r²SCAN + Kubo-Greenwood on PBEsol geometries predicts that fluorine atoms randomly occupying nickel lattice sites in dinickel silicide (Ni2Si) (Pnma) (c = 6.2/100 per lattice site, or 9% relative to Ni sites only, static ions, directional average) (remark: many defects may have changed form on relaxing) has a residual (zero-temperature) resistivity of 121 μΩ-cm and a concentration-normalised residual resistivity of the defects of 19 μΩ cm per % of sites.

LDA + Kubo-Greenwood on PBEsol geometries gives randomly distributed Y vacancies in YAl (Cmcm) (c = 6.2/100 per lattice site, or 12% relative to Y sites only, static ions, directional average) (remark: even the perfect host changes shape in PBEsol, so it may not keep this structure; the lattice partly rebuilt itself on relaxing; a cell changed shape, which a film might not allow) a residual (zero-temperature) resistivity of 162 μΩ-cm and a concentration-normalised residual resistivity of the defects of 26 μΩ cm per % of sites.